Computed values

At the DFT (PBE) level, CaPd2ZrSn2 (space group R3m) shows a volume per atom of 23.6 Å^3/atom.